Ba₂AgZn₃ (Fmmm)
functional: r2SCAN meta-GGA
hyperbolic bandwidth: 0.00 eV
average interband contribution to Im(ε) in the 800–2500 nm range: 35

Pb₃Te₂At₂ (C2/m)
functional: r2SCAN+rVV10
me*: 0.24 m₀

Cs₇Ca₄(N₃)₁₅ (P1̄)
functional: r2SCAN meta-GGA
per-atom electron population of the occupied Cs(5p) states: 6.0
mean energy of the filled cesium 5p states measured from the valence band edge: -7.13 eV
per-atom electron population of the occupied N(2p) states: 3.3
mean energy of the filled nitrogen 2p states measured from the valence band edge: -4.15 eV

CaUAs₂ (R3̄m)
functional: r2SCAN+rVV10
first-neighbor distance r(U–As): 2.90 Å
first-neighbor distance r(Ca–As): 3.02 Å